DFT results

transition-state theory with Eckart tunneling on PBE0-D3(BJ)//ωB97X-D3(BJ) gives the addition channel of the gas-phase MoO2F2 + SiH4 reaction leading to MoH(O)(SiH3O)F2 (remark: not checked against measurements; may be far slower at low pressure) a log₁₀[k_∞(100 °C)/(cm³ molec⁻¹ s⁻¹)] of -22.9, a log₁₀[k_∞(200 °C)/(cm³ molec⁻¹ s⁻¹)] of -20.8, a log₁₀[k_∞(300 °C)/(cm³ molec⁻¹ s⁻¹)] of -19.5 and a log₁₀[k_∞(400 °C)/(cm³ molec⁻¹ s⁻¹)] of -18.5. transition-state theory on HSE06-D3(BJ)//r2SCAN+rVV10 gives the reaction O-H* + RuCp2 → O-Ru(C5H5)* + CpH (first ligand exchange) on hydroxyl-covered α-Al2O3(0001) surface bearing 15.3 bridging OH groups nm⁻² (1.37 nm² surface cell) (remark: r2SCAN+rVV10 missed its lab check on barriers; a lower path may exist) a log10 of the surface reaction rate constant in s⁻¹, starting from the adsorbed state, at 100 °C of -37.4, a log10 of the surface reaction rate constant in s⁻¹, starting from the adsorbed state, at 200 °C of -26.7, a log10 of the surface reaction rate constant in s⁻¹, starting from the adsorbed state, at 300 °C of -19.8 and a log10 of the surface reaction rate constant in s⁻¹, starting from the adsorbed state, at 400 °C of -14.9. optB88-vdW//rev-vdW-DF2 predicts that MoHCp(CO) adsorbed on Mo(110) (remark: the same calculation in rev-vdW-DF2 missed its lab check) has an E_form using solid Mo and CH4, H2O and H2 gases as references of 4.01 eV. r2SCAN meta-GGA predicts that the 10 non-hydroxyl O atoms (those within 4 Å of the defect) at interstitial H (charge +1; as a hydroxyl; nearest metals In at 2.7 Å, Ga at 2.7 Å, In at 2.8 Å, In at 2.8 Å and Ga at 3.2 Å) in amorphous 4:2:3 indium-gallium-zinc oxide (remark: not checked against measurements; a learned potential made the glass; without the cell's charged background, about 0.2 eV higher per unit of positive charge) has an average initial-state O 1s BE shift vs. the same atoms in the defect-free cell of 0.06 eV. DFT (PBEsol) predicts that a 180° domain wall on the (010) plane of Pca2_1 HfO2 (with the tetragonal pattern reversed and the polar layers in register, which is locally Pbca, strained across the polar axis by 0% along a and +3% along b) (remark: not checked against measurements) has a domain-wall energy of -6 mJ/m², a barrier for the whole domain wall to move one step, with oxygen crossing the cation plane of 254.3 mJ/m² and a polarization jump across the wall, with O passing through the cation plane of 136.6 μC cm⁻². r2SCAN+SOC + Boltzmann transport with a constant mean free path predicts that ScPt2Sn (Fm-3m, cubic) (at the r2SCAN equilibrium geometry) (remark: the same calculation in r2SCAN missed its lab check; the lattice has imaginary phonons at 295 K in one or more functionals) has an apparent carrier concentration from the magnitude of the mean Hall coefficient at 295 K of 93.5 ×10²² cm⁻³ and a μ_H(295 K) per nm of mean free path of 0.0624 cm² V⁻¹ s⁻¹. HSE06 hybrid DFT gives an O vacancy with added 2 H near the interface of amorphous Al2O3 on β-Ga2O3(-201) (1.1 Å into the amorphous Al2O3 from interface 1) (remark: one site in one model; shallow levels aren't counted; the passivant doesn't stay bonded at the defect; a nearby site is lower; a lower state of another sort isn't counted; includes a wider rearrangement of the stack; its depth differs with its charge) a stable charge with the Fermi level at the VBM of β-Ga2O3 of 4 e and a stable charge with the Fermi level at the CBM of β-Ga2O3 of 2 e. r2SCAN+rVV10//rev-vdW-DF2 gives the reaction Ti(C6H6)* → Ti(cyclo[CCHCHCHCHCH])* + H* on N/Ti-terminated TiN(100) (remark: the same calculation in rev-vdW-DF2 missed its lab check) an E_TS − E_IS, with the adsorbed reactant as initial state of 1.53 eV. harmonic transition-state theory on optB88-vdW//rev-vdW-DF2 gives CCCCO* → CCC* + CO* on Ru(10-11) (remark: the same calculation in rev-vdW-DF2 missed its lab check on barriers) a log10 of the forward rate coefficient in s⁻¹ at 200 °C of 9.6, a log10 of the forward rate coefficient in s⁻¹ at 300 °C of 10.2, a log10 of the forward rate coefficient in s⁻¹ at 400 °C of 10.7 and a log10 k_b (s⁻¹ per site, unit coverages) at 300 °C of 3.0. ωB97M-V/C-PCM//B3LYP-D4 gives NH3 + Ti(OH)3(NHTi(OH)3) → 2 Ti(OH)3(NH2) (aqueous) (in pure water, 1 M undissociated molecules, continuum solvation only) (remark: checked against only a few measurements) a ΔG of reaction (25 °C) of -56.2 kJ/mol. r2SCAN meta-GGA predicts that an In atom (neighbours O at 2.03, 2.13, 2.16, 2.22 and 2.29 Å; nearest metal Zn at 3.07 Å; 2.91 Å from the defect) at interstitial H (charge +1; as a hydroxyl; nearest metals Zn at 2.4 Å, Zn at 2.4 Å, In at 2.6 Å, Zn at 2.7 Å and In at 2.9 Å) in amorphous InGaZnO4 cooled from the melt at 3 K/ps (remark: not checked against measurements; a learned potential made the glass; without the cell's charged background, about 0.2 eV higher per unit of positive charge; with the core hole its sign may differ) has an In 1s binding energy shift without final-state effects, relative to the In average in the defect-free film of 0.35 eV and a change in the atom's initial-state In 1s binding energy on introducing the defect of 0.21 eV. r2SCAN + Boltzmann transport gives anti-post-perovskite V3PN (remark: this method missed its lab check; the mean free path is too short for Boltzmann transport to be reliable) an a-axis phonon-limited resistivity at 373 K of 79.0 uOhm cm, a ρ_b(373 K), phonon-limited of 122 uOhm cm, a ρ_c(373 K), phonon-limited of 66.1 uOhm cm and an average electrical resistivity over crystal directions at 373 K, phonon scattering only of 83.4 uOhm cm. DFT (PBEsol) predicts that the magnesium–vacancy pair moving on the tantalum sublattice in bcc Ta (path: the lowest for long-range travel) has an activation barrier for hopping of 0.78 eV. ωB97M-V//ωB97X-D3(BJ) gives gaseous IrClBr3 (name: tribromochloroiridium) (remark: a ground state's spin is unsure; spin-contaminated) an E(cation, optimized) − E(cation, neutral geometry) of -0.45 eV and an anion energy change on optimisation from the neutral molecule's geometry of -0.89 eV. HSE06 hybrid DFT predicts that an N vacancy close to the Si3N4/GaN interface for the two polar orientations of GaN (GaN(0001)/a-Si3N4, Ga face, interface 1, 1.5 Å into a-Si3N4, site coordinated by 1 Ga + 2 Si) (remark: one site in one model; the defect moves or rebonds away from this site; this method missed its lab check; includes rebonding) has a mass-weighted displacement ΔQ between charge states +1 and -1 of 5.8 amu^½ Å. r2SCAN-D4/SMD//B3LYP-D4 with no outer waters gives the aqueous equilibrium [Ce(H2O)8]³⁺ + C6H5O7³⁻ ⇌ [Ce(C6H5O7)(H2O)6] + 2 H2O (ligand, in any protonation state: citrate) (remark: the same calculation in ωB97M-V/SMD missed its lab check; the method's mean absolute error on like measurements is 8.8 log units; Ce's f orbital was held fixed, which can move it by several kJ/mol) a log K for binding at 25 °C of 20.9.